| formula | symmetry | system | functional | maximum n-type power factor (direction-averaged, from a model fitted to full matrix elements) [μW/(cm K²)] |
|---|---|---|---|---|
| InSiTe3 | P-31m | carriers: electrons | a model fitted to full electron-phonon transport (PBEsol, on bands fitted to HSE06's, with spin-orbit coupling) | 18 |